Computed values

## Na5Gd4Si4O16F in I-4, tetragonal
r²SCAN results
magnetic moment: 0.00 μB/atom